DFT results

1. ordered Sn<sub>0.875</sub>Ge<sub>1.125</sub>O<sub>3</sub> (space group R3): r²SCAN Fröhlich coupling constant for holes 1.62, E<sub>b</sub> of the large hole polaron 116.0 meV, large-polaron mass m<sub>pol</sub> (holes) 0.901 m0, electronic dielectric constant used for the polaron calculation 4.07, static dielectric constant ε<sub>0</sub> in the Fröhlich polaron model 9.2, mean LO-phonon energy E<sub>LO</sub> 70 meV